Calculated properties

1. excess oxygen atom in a-Ru70Ta30, mean over supercells, 50 % occupancy of the lowest-energy site vs. ideal triplet O2 gas: RPBE on rescaled r2SCAN geometries (remark: not checked against measurements; the glass itself settled at a site, which makes this unsure; a most stable site has a host atom moved to another place, and a lower one may have been missed; a learned potential made the glass) log₁₀ P (gas pressure P in bar) at 25 °C -64.1, log₁₀ P (gas pressure P in bar) at 100 °C -49.4, log₁₀ P (gas pressure P in bar) at 400 °C -23.4
2. Ag/1T-PtS2 monolayer (single adatom): transition-state theory on rev-vdW-DF2 with r2SCAN+rVV10's prefactor (remark: the same calculation in r2SCAN+rVV10 missed its lab check on barriers; only a scale, as the barrier is under 3 kT) adatom hop rate per path along the easy diffusion direction at 400 °C 7.8e+10 s⁻¹
3. monoclinic Ga2O3, point defect Mo_Ga, Ga sublattice position coordinated by 6 O atoms, mean separation 2.00 Å, total spin magnetization 2 μB (charge state +1), 3 μB (charge state 0): DD-r2SCAN (remark: the host also self-traps holes; such values missed their lab check) vertical luminescence energy for valence-band hole capture, initial defect charge 0 2.59 eV, vertical hole photoionization energy of the defect in charge state +1 4.70 eV
4. Ru(chd)(CO)3 adsorbed on Ru(0001) precovered with 3.8 CO per nm², 1.59 nm² cell, chd: 1,3-cyclohexadiene: RPBE//rev-vdW-DF2 (remark: the same calculation in rev-vdW-DF2 missed its lab check on clean surfaces) Ead (negative = bound) -0.81 eV, change in E_ads with respect to the pristine surface (positive = less strongly bound) 0.39 eV
5. quartz (SiO2) (#154), C_O–S_O, charge +1, spin 1/2, about C1 symmetry, nucleus: S with 1 C at 1.76 Å and 2 Si at 2.18 to 2.27 Å, part of the defect, 1.76 Å from the atom with the most spin: hybrid DFT (HSE06) (remark: the isotropic part lacks core polarization) isotropic ³³S hyperfine constant 29.0 MHz, b(³³S) [A∥ = a + 2b] 9.20 MHz
6. atomic carbon adsorbed as a layer on Ir(100), slab area 1.19 × 10⁻¹⁴ cm² per cell: optB88-vdW//rev-vdW-DF2 (remark: the surface itself rearranges; a forced packing, past saturation) E_f per adsorbate at 15.9 nm⁻² (average, referenced to CH4(g) and H2(g)) 2.09 eV
7. Mg atom inserted into amorphous Si4O5N2, charge q = +2, EF − E_VBM = Eg/2, mean of the per-cell minimum-energy sites: DD-PBE0 on r2SCAN geometries (remark: not checked against measurements; a learned potential made the glass) solution energy relative to an isolated Mg atom -1.56 eV
8. Ti(CH3)2Cp2 adsorbed on Si-terminated C54-TiSi2(111) precovered with 13.2 H per nm², 1.82 nm² cell: rev-vdW-DF2 (remark: this method missed its lab check on clean surfaces; the surface itself rearranges; the layer rearranges into a lower form than its reference; the layer has a lower arrangement that the search missed; the search may have missed a lower arrangement of the layer; may include a further rebuilding of the surface) Ead (negative = bound) -0.65 eV, change in E_ads with respect to the pristine surface (positive = less strongly bound) 0.02 eV
9. h-BN, C_N–Si_B, at the measured lattice, charge +1, spin 1/2, about Cs symmetry, nucleus: B with 2 N at 1.43 to 1.44 Å and 1 C at 1.51 Å, 1.51 Å from the atom with the most spin, mean of 2 alike: hybrid DFT (HSE06) boron-11 quadrupole coupling constant (QCC) 4.06 MHz, EFG asymmetry (Vxx − Vyy)/Vzz 0.09, integrated spin magnetization in the atom's Voronoi volume 0.026 electrons, s-projected spin magnetization within the atom's PAW sphere -0.004 electrons
10. alpha-quartz GeO2 (#152), point defect S_O, μ_tot(q = +2) = 0 μB, μ_tot(q = +1) = 1 μB, q = +2 in a metastable atomic configuration: DFT (r2SCAN) (remark: the same atoms are lower as another defect; the carrier changes its orbital on the way; one vibration describes it poorly; such barriers missed their lab check, and real ones can be far lower) classical hole capture barrier at charge +1 from the configuration coordinate diagram 0.78 eV
11. gas-phase reaction Co(Me-amd)3 + H2O → Co(OH)(Me-amd)2 + HMe-amd, Me-amd: N,N'-dimethylacetamidinato: PBE0-D3(BJ) (remark: not checked against measurements) molar reaction entropy Δ_rS_m at 298 K and 1 bar 70 J/(mol K)
12. a single Al adatom on Au(100): r2SCAN+rVV10 (remark: this method missed its lab check on metal adatoms) Ead, free-atom reference (negative for exothermic adsorption) -4.454 eV
13. transition state of the gas-phase silylation MoCp2Cl2 + SiH4 → Mo(SiH3)CpCl2 + CpH, on the triplet surface: ωB97X-D3(BJ) r_Mo–C (breaking bond) 2.35 Å, order of the breaking molybdenum-carbon bond from Mayer analysis 0.77, r_H–Si (breaking bond) 1.78 Å, order of the breaking hydrogen-silicon bond from Mayer analysis 0.30, r_Mo–Si (forming bond) 2.66 Å, BO_Mayer(Mo–Si) of the forming bond 0.62
14. HfO2 (Pca21), W on Hf's site, charge 0, spin 1, about C1 symmetry, nucleus: Hf with 7 O at 2.03 to 2.25 Å, 3.48 Å from the atom with the most spin: PBEsol on HSE06 geometries (remark: the electron may be partly the host's own) integrated spin magnetization in the atom's Voronoi volume 0.006 electrons
15. surface reaction CCHCHCHCCHCHC_ads → CHCHCCHCHC_ads + CHC_ads over Pt(111): r2SCAN+rVV10//rev-vdW-DF2 (remark: not checked against measurements) reaction energy E_rxn, non-interacting separate adsorbates 0.62 eV
16. SiC (#186), N on Si's site at the Si core of the basal 90° Shockley partial, 4H polytype, Burgers vector 1/3⟨1-100⟩, line along ⟨11-20⟩, glide plane (0001), core structure: glide set, with the single-period reconstruction, one defect per 12.3 Å of line: DFT (r2SCAN) (remark: this method missed its lab check in Si; the clean core has a lower form, which was corrected for) defect–dislocation interaction energy at EF = Eg/2 above the VBM, attraction counted as positive, charge 0 at the core and +1 in bulk 3.44 eV, binding energy to the dislocation in charge state +1 (positive = attractive) 2.92 eV, binding energy to the dislocation in charge state 0 (positive = attractive) 3.47 eV, binding energy to the dislocation in charge state -1 (positive = attractive) 3.78 eV
17. short-circuited Pt(111)/wurtzite AlN(0001)/Pt(111) capacitor, 8 cation planes thick, fcc Pt strained to fit the film, single domain, with 1/3 F added for each outermost cation at its top interface, polarized toward the top interface, planes counted from the interface that the polarization points away from: r2SCAN+rVV10 (remark: not checked against measurements; an electrode reconstructed) local density of states at the Fermi energy in cation plane 1 0.0062 per eV per cation, local density of states at the Fermi energy in cation plane 2 0.0011 per eV per cation, local density of states at the Fermi energy in cation plane 3 0.00012 per eV per cation, local density of states at the Fermi energy in cation plane 4 1.3e-05 per eV per cation, local density of states at the Fermi energy in cation plane 5 1.5e-05 per eV per cation, local density of states at the Fermi energy in cation plane 6 0.00014 per eV per cation
18. hexagonal La2O3, point defect Zn_La, charge -2, spin 1/2, about Cs symmetry, nucleus: La with 7 O at 2.38 to 2.82 Å, 3.73 Å from the atom with the most spin, mean of 3 alike: PBEsol on HSE06 geometries (remark: this charge is never the stable one) integrated spin magnetization in the atom's Voronoi volume 0.038 electrons
19. InP, P_In–Sn_In, charge +1, atom: P with 3 P at 2.24 Å, part of the defect: r2SCAN ΔSCF (remark: such values missed their lab check, which had only other elements; one k-point can split like atoms by about 0.3 eV) P 2p core-level binding energy shift from the defect-free crystal 1.89 eV, initial-state P 2p binding-energy shift with respect to the pristine crystal 1.72 eV, final-state contribution to the P 2p core-level shift relative to the perfect crystal 0.17 eV
20. gaseous IF4, name: iodine tetrafluoride: G0W0@ωB97X-D3(BJ)//ωB97X-D3(BJ) (remark: not checked against measurements) vertical ionization energy from occupied level 7 (counted from the HOMO, degenerate levels as one) 16.1 eV, vertical ionization energy from occupied level 8 (counted from the HOMO, degenerate levels as one) 16.6 eV, vertical ionization energy from occupied level 9 (counted from the HOMO, degenerate levels as one) 17.1 eV, vertical ionization energy from occupied level 10 (counted from the HOMO, degenerate levels as one) 17.8 eV, vertical ionization energy from occupied level 11 (counted from the HOMO, degenerate levels as one) 18.9 eV, vertical ionization energy from occupied level 12 (counted from the HOMO, degenerate levels as one) 24.8 eV
21. clean β-Si3N4(10-10) surface, C atom (in C6H6N; bonded to N and 2 C) of reacted aniline (split into C6H6N (on Si) and H (on N)), adsorbed at a surface density of 0.76 × 10¹⁴ per cm²: HSE06 ΔSCF on r2SCAN+rVV10 geometries (remark: its lab check passed, but had no case like this; other products may be lower; less sure, as electrons probably drifted into a level that the hole pulls down) binding energy Eb of the carbon 1s level with respect to the vacuum level of the surface without adsorbates (calibrated to one measured line) 292.55 eV
22. amorphous phase of In-Ga-Zn-O with 1:1:2 cation stoichiometry, O atom (bonded to 2 In, 1 Ga and 1 Zn; 2.84 Å from the defect) at an O vacancy holding one H (charge +1; as H on metal; the missing O was bonded to 1 Ga and 3 Zn; nearest metals Zn at 1.8 Å, Zn at 1.8 Å, Zn at 2.2 Å, Ga at 2.7 Å and Zn at 3.3 Å): DFT (r2SCAN) (remark: not checked against measurements; a learned potential made the glass; without the cell's charged background, about 0.2 eV higher per unit of positive charge; with the core hole its sign may differ) ΔEB(O 1s, initial state) with respect to the pristine-film O average 0.10 eV, change in the atom's initial-state O 1s binding energy on introducing the defect 0.04 eV
23. the reaction CH3C(CH2)N* → CH2C(CH2)N* + H* on Al-terminated NiAl(100): rev-vdW-DF2 C–H distance in the transition state, breaking bond 1.81 Å, abs(ν_imag) at the TS, rigid slab 523 cm-1, net Bader charge on the adsorbate in the activated complex -2.42 e, ZPE correction to the forward barrier -0.17 eV
24. anatase TiO2 (I41/amd), Mn on Ti's site, net spin 3 μB at charge 0 and 4 μB at charge -1: DD-r2SCAN total mass-weighted distortion ΔQ (0/-1) 1.57 amu^½ Å, ΔR_max between charge states 0 and -1 0.13 Å
25. Hf(NH3)Br2* → Hf(NH3)Br* + Br* on Hf/N-terminated HfN(100): harmonic transition-state theory on RPBE//rev-vdW-DF2 log10 k_fwd (s⁻¹) at 200 °C 5.8, log10 k_fwd (s⁻¹) at 300 °C 7.0, log10 k_fwd (s⁻¹) at 400 °C 7.8
26. Ti atom inserted into amorphous HfAl2O5, averaged over the lowest-energy site in each cell: HSE06 on r2SCAN geometries (remark: not checked against measurements; a learned potential made the glass) (4+/3+) charge transition level above the VBM 3.18 eV
27. H/Si(110) (H-capped everywhere but the reacting site), band of the Si-Si stretch of SiH2 bonded to two Si (mixed with the Si-Si stretch of SiH3 bonded to Si; one mode per cell) at the reacting site before the step Si2H5* → SiH* + SiH4(g) (at two bonded surface atoms (Si-Si2H5 and Si-H)), computational cell 1.3 nm² in area: rev-vdW-DF2 average length of the bonds undergoing the stretching vibration 2.364 Å
28. the product complex of the gas-phase protolysis ScCp2Cl + HCl → ScCpCl2 + CpH, singlet: ωB97M-V//ωB97X-D3(BJ) (remark: not checked against measurements) enthalpy change from the free reactants at 298 K -69.3 kJ/mol
29. alpha-Al2O3, Ga_Al–Ge_Al, charge 0, spin 1/2, about C3 symmetry, nucleus: Ge with 6 O at 1.97 to 2.12 Å, part of the defect and with the most spin: r2SCAN on HSE06 geometries (remark: this charge is never the stable one; the isotropic part lacks core polarization) ⁷³Ge Fermi contact hyperfine interaction -1599 MHz, uniaxial part (A∥ − A_iso)/2 of the Ge-73 hyperfine tensor -0.60 MHz
30. HfZrO4 (Pc), C on O's site next to interstitial H, on the O site with 2 Hf + 2 Zr neighbours at a mean 2.19 Å, net spin 1 μB at charge 0 and 0 μB at charge -1, in a metastable form at charge 0: DFT (r2SCAN) (remark: one charge is never the lowest (negative U); such barriers missed their lab check, and real ones can be far lower) classical electron capture barrier at charge 0 from the configuration coordinate diagram 0.70 eV, Marcus barrier for conduction-band electron capture by the 0 charge state 0.73 eV
31. BAs (F-43m) with S on 1.56% of the As sites (5.7×10²⁰ cm⁻³), periodic array of neutral dopants, at the undoped r2SCAN lattice, no spin-orbit coupling: HSE06 on r2SCAN geometries (remark: this method missed its lab check) EF relative to the VB edge 1.971 eV, electron Drude effective mass 0.338 m0, unscreened plasma frequency 1.52 eV
32. Ruddlesden-Popper Sr5Ti4O13 with 4 Ba for Sr in 2 formula units, lowest arrangement found, stress-free, space group Fmm2, the ideal Ruddlesden-Popper cell's axes a ≤ b: r2SCAN+rVV10 (remark: not checked against measurements) lattice constant a 3.943 Å, b-axis lattice constant 3.943 Å, c 36.187 Å, unit-cell volume per formula unit (V/Z) 281.31 Å³, average inter-octahedral bond angle at the shared anions 176.8 deg